r2SCAN+rVV10 run on orthorhombic Cs2Sn5Br12 (Cmmm) finished: theoretical band gap = 0.88 eV